Simulation summary

crystal & system & functional & remark & C_Q (e²qQ/h) of ¹⁷O [MHz] & η (EFG) \\
\hline
low-density a-InGaZnO₄ model with ρ = 5.53 g·cm⁻³ & O atom (bonded to 2 Ga and 1 Zn; 3.34 Å from the defect) at an O vacancy (charge 0; the missing O was bonded to 1 Ga and 3 Zn; nearest metals Zn at 1.7 Å, Ga at 1.8 Å, Zn at 2.2 Å, Zn at 3.3 Å and Zn at 3.5 Å) & r2SCAN & such values missed their lab check; a learned potential made the glass & 5.52 & 0.14 \\